Calculated properties

At the r²SCAN level, AlFeV6(210) (Pm-3, cubic) shows an E_vac − EF of 4.12 eV.
At the r²SCAN level, Ag2CaGa(001) (Pnma, orthorhombic) shows an E_vac − EF of 3.38 eV.
According to r²SCAN, AlIrLiMg(110) (F-43m, cubic) has an E_vac − EF of 4.04 eV.
According to r²SCAN, IrTa4(231) (I4/m, tetragonal) has an E_vac − EF of 4.27 eV.
At the r²SCAN level, AuBPd4(20-1) (C2/m, monoclinic) shows an E_vac − EF of 4.72 eV.
At the LDA level, Ir4Sc3Zn(103) (P4/mmm, tetragonal) shows an E_vac − EF of 4.44 eV.
At the r²SCAN level, the (131) surface of MnFe2Ga3 (Cmmm) shows an E_vac − EF of 4.62 eV.
According to r²SCAN, a (0001) slab of Ta2C (tantalum hemicarbide) (R-3m, rhombohedral) has an E_vac − EF of 5.03 eV.
According to r²SCAN, the (10-4) surface of Sc6Se2S (P21/c) has an E_vac − EF of 3.31 eV.
At the r²SCAN level, the (111) surface of ScPt2Sn (Fm-3m) shows an E_vac − EF of 4.65 eV.
According to r²SCAN, CaPt4Si2(201) (P42/mnm, tetragonal) has an E_vac − EF of 4.31 eV.
At the r²SCAN level, beta1-trinickel silicide(221) (no spin) shows an E_vac − EF of 4.76 eV.